Simulation summary

A substitutional tellurium impurity at the arsenic site in ordered Sr$_{0.5}$Ca$_{0.5}$CuAs [P$\bar{3}$m1] (on 1 of 8 sublattice sites) was studied in PBEsol, where its D(E) averaged from about 0.4 eV below to about 0.4 eV above E$_{F}$ equals 0.320 states/eV per atom.
A neutral missing tantalum atom in Hf$_{2}$MoSi$_{2}$Ta [Pmc2$_{1}$] (periodic cell with 24 atoms) was studied in PBEsol, where its D(E) averaged from about 0.4 eV below to about 0.4 eV above E$_{F}$ equals 0.440 states/eV per atom.